Calculated properties

Sr2MgTeO6 (R-3)
functional: r²SCAN
net magnetic moment μ: 0.00 μB/atom

Sb2TeS2 (R3m)
functional: r²SCAN+rVV10
net magnetic moment μ: 0.00 μB/atom